DFT results

vdW-DF3-opt2 gives Cu3Al [I4/mmm, tetragonal] (remark: doubtful: it includes the strain energy of another functional's geometry) a formation energy from the elements of -0.19 eV/atom. Measurements on Cu3Al (phase not stated) find a formation enthalpy of -16.8 kcal/mol (298 K).